Computed values

am-InGaZnO4, Ga atom (bonded to 4 O; 3.79 Å from the defect) at an O vacancy holding one H (charge -1; as H on metal; the missing O was bonded to 3 In and 1 Zn; nearest metals Zn at 1.5 Å, Zn at 1.7 Å, Zn at 1.8 Å, Zn at 2.4 Å and Zn at 3.2 Å) by HSE06 on r2SCAN geometries (remark: such values missed their lab check; a learned potential made the glass; metals trap two of the electrons, and in HSE06 such forms are almost never as stable as charge +1; includes a lasting rearrangement of the glass) → quadrupole coupling C_Q of ⁷¹Ga 11.2 MHz
amorphous mixed oxide of indium, gallium and zinc in the atomic proportions 2:1:1, Ga atom (bonded to 5 O at 1.83 to 2.00 Å), pristine, quenched model 4 by r²SCAN (remark: such values missed their lab check; a learned potential made the glass; the sign means little, as η is near 1) → quadrupole coupling C_Q of ⁷¹Ga 12.5 MHz, field-gradient asymmetry η 0.91
amorphous mixed oxide of indium, gallium and zinc in the atomic proportions 10:1:1, Ga atom (bonded to 5 O at 1.89 to 2.15 Å), pristine, quenched model 2 by r2SCAN with semicore states (remark: such values missed their lab check; a learned potential made the glass) → quadrupole coupling C_Q of ⁷¹Ga 16.8 MHz
amorphous Ga2O3, Ga atom (bonded to 5 O; 3.63 Å from the defect) at an O vacancy (charge +2; the missing O was bonded to 2 Ga; nearest metals Ga at 2.4 Å, Ga at 2.7 Å, Ga at 3.0 Å, Ga at 3.3 Å and Ga at 3.5 Å) by LAK on r2SCAN geometries (remark: such values missed their lab check; a learned potential made the glass; the sign means little, as η is near 1) → quadrupole coupling C_Q of ⁷¹Ga -18.6 MHz
amorphous mixed oxide of indium, gallium and zinc in the atomic proportions 1:3:6, Ga atom (bonded to 4 O; to 5 O without the defect; 2.27 Å from the defect) at an O vacancy (charge +2; the missing O was bonded to 1 Ga and 3 Zn; nearest metals Zn at 2.1 Å, Ga at 2.3 Å, Zn at 2.5 Å, Zn at 2.6 Å and Zn at 3.1 Å) by LAK on r2SCAN geometries (remark: such values missed their lab check; a learned potential made the glass; includes a lasting rearrangement of the glass) → quadrupole coupling C_Q of ⁷¹Ga 13.1 MHz
amorphous mixed oxide of indium, gallium and zinc in the atomic proportions 4:2:3, Ga atom (neighbours O at 1.84, 1.87, 1.93 and 2.15 Å; H at 1.73 Å; nearest metal Ga at 3.10 Å; 1.73 Å from the defect) at an O vacancy holding one H (charge +1; as H on metal; the missing O was bonded to 2 In and 1 Ga; nearest metals Ga at 1.7 Å, In at 2.2 Å, In at 2.3 Å, Zn at 2.7 Å and Zn at 3.5 Å) by HSE06 on r2SCAN geometries (remark: such values missed their lab check; a learned potential made the glass) → quadrupole coupling C_Q of ⁷¹Ga -24.1 MHz, field-gradient asymmetry η 0.80
amorphous In-Ga oxide (In:Ga = 1:2), Ga atom (bonded to 4 O at 1.80 to 1.86 Å), defect-free, quenched sample 1 by HSE06 on r2SCAN geometries (remark: such values missed their lab check; a learned potential made the glass) → quadrupole coupling C_Q of ⁷¹Ga 20.2 MHz
amorphous mixed oxide of indium, gallium and zinc in the atomic proportions 1:3:2, Ga atom (bonded to 4 O at 1.84 to 1.87 Å), pristine, quenched model 3 by HSE06 on r2SCAN geometries (remark: such values missed their lab check; a learned potential made the glass; the sign means little, as η is near 1) → quadrupole coupling C_Q of ⁷¹Ga -8.1 MHz
amorphous In-Ga mixed oxide with a molar In-to-Ga ratio of 1:5, Ga atom (bonded to 4 O at 1.81 to 1.92 Å), pristine, quenched model 1 by HSE06 on r2SCAN geometries (remark: such values missed their lab check; a learned potential made the glass) → quadrupole coupling C_Q of ⁷¹Ga 25.0 MHz
amorphous mixed oxide of indium, gallium and zinc in the atomic proportions 3:2:1, Ga atom (bonded to 4 O; 3.10 Å from the defect) at an O vacancy holding one H (charge -1; as H on metal; the missing O was bonded to 2 In, 1 Ga and 1 Zn; nearest metals Ga at 2.1 Å, In at 2.1 Å, Zn at 2.4 Å, In at 2.5 Å and In at 3.6 Å) by r²SCAN (remark: such values missed their lab check; a learned potential made the glass; metals trap two of the electrons, and in HSE06 such forms are almost never as stable as charge +1; includes a lasting rearrangement of the glass) → quadrupole coupling C_Q of ⁷¹Ga -10.4 MHz, field-gradient asymmetry η 0.77
amorphous mixed oxide of indium, gallium and zinc in the atomic proportions 3:1:1, Ga atom (neighbours O at 1.82, 1.83, 1.86 and 1.94 Å; nearest metal In at 2.91 Å; 2.67 Å from the defect) at interstitial H (charge +1; as a hydroxyl; nearest metals Zn at 2.4 Å, In at 2.6 Å, Ga at 2.7 Å, In at 3.1 Å and In at 3.1 Å) by r²SCAN (remark: such values missed their lab check; a learned potential made the glass) → quadrupole coupling C_Q of ⁷¹Ga -21.0 MHz, field-gradient asymmetry η 0.81
amorphous mixed oxide of indium, gallium and zinc in the atomic proportions 2:3:1, Ga atom (bonded to 4 O; 3.31 Å from the defect) at interstitial H (charge -1; as a hydroxyl; nearest metals Ga at 2.4 Å, In at 2.6 Å, Ga at 2.6 Å, In at 3.0 Å and Zn at 3.1 Å) by r²SCAN (remark: such values missed their lab check; a learned potential made the glass; metals trap two of the electrons, and in HSE06 such forms are almost never as stable as charge +1) → quadrupole coupling C_Q of ⁷¹Ga 17.4 MHz, field-gradient asymmetry η 0.59
amorphous In-Ga-Zn oxide (In:Ga:Zn = 1:4:1), Ga atom (bonded to 5 O at 1.89 to 2.00 Å), defect-free, quenched sample 2 by HSE06 on r2SCAN geometries (remark: such values missed their lab check; a learned potential made the glass) → quadrupole coupling C_Q of ⁷¹Ga 12.0 MHz
amorphous mixed oxide of indium, gallium and zinc in the atomic proportions 1:1:4, Ga atom (bonded to 4 O; 2.31 Å from the defect) at interstitial H (charge -1; as H on metal; nearest metals Ga at 1.5 Å, Ga at 2.3 Å, Zn at 2.5 Å, Zn at 3.0 Å and Ga at 3.1 Å) by r²SCAN (remark: such values missed their lab check; a learned potential made the glass; usually not the lowest form at this charge) → quadrupole coupling C_Q of ⁷¹Ga -9.9 MHz, field-gradient asymmetry η 0.67
amorphous mixed oxide of indium, gallium and zinc in the atomic proportions 1:1:2, Ga atom (bonded to 4 O; 3.93 Å from the defect) at interstitial H (charge +1; as a hydroxyl; nearest metals In at 2.5 Å, Zn at 2.5 Å, Zn at 2.5 Å, Ga at 2.9 Å and In at 3.2 Å) by LAK on r2SCAN geometries (remark: such values missed their lab check; a learned potential made the glass) → quadrupole coupling C_Q of ⁷¹Ga 12.8 MHz
amorphous In-Ga-Zn oxide (In:Ga:Zn = 2:2:1), Ga atom (bonded to 4 O at 1.83 to 1.88 Å), defect-free, quenched sample 5 by r²SCAN (remark: such values missed their lab check; a learned potential made the glass) → quadrupole coupling C_Q of ⁷¹Ga 19.4 MHz, field-gradient asymmetry η 0.38
amorphous Ga-Zn mixed oxide with a molar Ga-to-Zn ratio of 2:1, Ga atom (bonded to 5 O; 3.70 Å from the defect) at interstitial H (charge -1; as a hydroxyl; nearest metals Zn at 2.4 Å, Zn at 2.5 Å, Zn at 2.6 Å, Zn at 2.8 Å and Ga at 2.8 Å) by r²SCAN (remark: such values missed their lab check; a learned potential made the glass; metals trap two of the electrons, and in HSE06 such forms are almost never as stable as charge +1; includes a lasting rearrangement of the glass) → quadrupole coupling C_Q of ⁷¹Ga -11.6 MHz, field-gradient asymmetry η 0.64